Simulation summary

intermetallic Li3Ru17 in P-6m2
functional: r²SCAN
V/N: 13.9 Å³ per atom

Sc8ThN9 in P-31m
functional: r²SCAN
γ (most stable face and termination): 1.18 J/m2
work function Φ for the most stable facet and termination: 2.20 eV

Si2TeO7 in P-31c
functional: r2SCAN+U
elastic shear modulus: 54 GPa
E: 130 GPa

Cs2KB6O10Br in Cm
functional: r²SCAN
E_form: -2.51 eV/atom

intermetallic Ca2Ir(331) slab in Fm-3m
functional: r2SCAN+rVV10
workfunction: 2.90 eV

BaBiSe2F in P4/nmm
functional: optB86b-vdW
ρ: 6.43 g/cm³
decomposition energy (negative if stable): 31 meV per atom

intermetallic Sc5Ni3 in P4/ncc
functional: r²SCAN
V/N: 18.2 Å³ per atom

intermetallic Ni2ZnGa in Fm-3m
functional: r²SCAN
E_form: -0.33 eV/atom

cesium phosphide (Cs3P7) in Cm
functional: r²SCAN
elastic shear modulus: 4 GPa
E: 11 GPa

NaGe2SiP3 in Pmc2_1
functional: r²SCAN
ρ: 3.11 g/cm³
decomposition energy (negative if stable): -20 meV per atom
crystal binding energy relative to isolated atoms: 3.67 eV/atom

K2PbSnBr2Cl4(001) slab in P2_1/m
functional: r2SCAN+rVV10
E_vac − E_VBM: 6.42 eV

zinc beryllium oxide (Zn3BeO4) in Pmn2_1
functional: the study of doping limits (r2SCAN+rVV10, against HSE06's band edges)
Fermi-level limit for hole doping, measured upward from the top of the valence band: 0.10 eV
n-type dopability limit below the conduction-band minimum (CBM): -0.93 eV

WC-type ZrTe(11-20) slab, slab: large
functional: r²SCAN
fluorine adsorption energy calculated with the r²SCAN functional: -2.43 eV

double perovskite Ba2NiMoO6, ion: O, by: vacancy, directions: 1
functional: r2SCAN+U (on a learned potential's structures, which DFT didn't relax again where its forces were small, with any size correction from that potential's own relaxations)
O vacancy migration barrier along the lowest-energy path: 1.48 eV

PaV2Si2C in P4/mmm
functional: r²SCAN
E_form: -0.68 eV/atom

Co2SbAs in P-6m2
functional: r2SCAN+rVV10
E_form: -0.07 eV/atom

cesium copper vanadium sulfide (CsCu2VS4) in P222_1
functional: HSE
calculated lowest direct bandgap: 2.41 eV
calculated band gap including spin-orbit coupling: 2.02 eV

manganese iron oxide (Mn2Fe3O2) in I4/mmm, elements: metals
functional: r²SCAN
minimum site-exchange energy of two unlike atoms: 0.55 eV

ZnNiSi2O6(110) slab in C2/c
functional: r2SCAN+U
surface energy per unit area: 0.95 J/m2

silver technetium oxide (AgTcO3) in F-43m
functional: r²SCAN
E_form: -1.10 eV/atom

ruthenium gallium arsenide (Ru2GaAs) in P2_1
functional: HSE
calculated lowest direct bandgap: 0.62 eV

Co8PoO4(SO4)7 in Cmm2
functional: r2SCAN+U
ρ: 4.25 g/cm³

H7Si14C14O3 in R-3
functional: r²SCAN
ρ: 2.65 g/cm³
decomposition energy (negative if stable): 54 meV per atom
crystal binding energy relative to isolated atoms: 5.74 eV/atom

scandium indium phosphide (ScInP2) in P3m1
functional: HSE
calculated bandgap: 1.25 eV